Simulation summary

| crystal | system | theory | remark | outward displacement of the Al atom [Å] |
|---|---|---|---|---|
| fluorinated α-Al$_{2}$O$_{3}$ (0001) surface with an F coverage of 10.2 nm⁻² | top Al atom (originally bonded to 3 F and 3 O) carrying 1 CH3 (the surface has 1 F fewer), in a rebuilt form of the surface, 1.37 nm² cell | r²SCAN+rVV10 | a state may be metastable; the surface has many rebuilt forms, and lower ones may exist | 0.13 |